DFT results

Q: What does r²SCAN give for Sn substituting for Si at the MoSi2(001)/Si(110) interface (0.8×10¹⁴ cm⁻²) (remark: the contact is strongly strained; an idealized interface; this method failed its lab check)?
A: The E_seg (from bulk Si) is -0.59 eV and the interface segregation energy with respect to a bulk-like site in MoSi2 is -1.82 eV.

Task: estimate the r2SCAN+rVV10 with HSE06 band edges result for a ZrSe2/MoTe2 heterobilayer.
Answer: barrier height for electrons going from MoTe2 to ZrSe2 -1.060 eV

Q: What does r2SCAN+rVV10 give for the chalcopyrite MgGeAs2(001)/stannite Cu2CdGeTe4(001) interface?
A: The work of separation (WoS) is 0.66 J/m2, the shortest nearest-neighbour distance across the interface is 2.39 Å and the interfacial dipole energy is 0.30 eV.

Q: What does a dielectric-dependent hybrid + spin-orbit coupling give for β-Al1.25Ga0.75O3/β-Al1.5In0.5O3 on β-Ga2O3(010) (remark: this method failed a lab check: barrier for holes)?
A: The barrier height for holes going from β-Al1.25Ga0.75O3 to β-Al1.5In0.5O3 is 0.180 eV.

Q: What does r2SCAN+rVV10 give for a film of tetragonal ZnGeAs2(101) on tetragonal CuGaSe2(101), coincidence cell 2 (remark: this method missed its lab check)?
A: The barrier height for holes going from ZnGeAs2 to CuGaSe2 is 0.07 eV and the barrier height for electrons going from CuGaSe2 to ZnGeAs2 is 0.09 eV.

Q: What does r²SCAN give for a SiGe3 channel with an amorphous Sc0.6Si0.4O1.03N0.44 dielectric (remark: a learned potential made the glass; this method failed its lab check)?
A: The density ρ of the insulating film is 3.230 g/cc and the insulator ε_∞ is 3.908.

Task: estimate the r2SCAN+rVV10 with HSE06 band edges result for a cubic TiW(110) [bcc (110)] contact on tetragonal CuAlS2(110) (remark: this method failed a lab check: a barrier's change between two metals on one substrate).
Answer: n-type SBH 1.19 eV and p-type SBH 1.94 eV

Q: What does r2SCAN+rVV10 give for PtI2 (2L)?
A: The reversible work of separation per unit interface area is 0.365 J/m2, the interlayer shear force constant per unit area is 26.4 GPa/nm and the vertical gap between the layers' outermost atomic centres is 0.489 Å.

Task: estimate the r2SCAN with HSE06 band edges result for crystalline Ta3TiN4 on amorphous Al2O3 with 2 O/nm² between them (remark: a learned potential made the glass; doubtful).
Answer: p-type SBH 2.392 eV

Q: What does r2SCAN+rVV10 with HSE06 band edges give for a film of cubic NaF(100) on rhombohedral GaF3(01-12)?
A: The barrier height for holes going from NaF to GaF3 is 4.95 eV and the barrier height for electrons going from GaF3 to NaF is 6.03 eV.

Q: What does r2SCAN+rVV10 give for Pmmn RuB2(001) on I-42d CdSnAs2(110)?
A: The shortest nearest-neighbour distance across the interface is 2.08 Å and the interfacial dipole energy is -1.28 eV.

Q: What does r2SCAN+rVV10 give for the NbB(010)–Mg(0001) interface?
A: The interfacial cleavage energy is 2.67 J/m2, the work of adhesion (capped at twice the metal surface energy) is 1.33 J/m2, the wetting angle is 0 deg and the interfacial separation is 2.09 Å.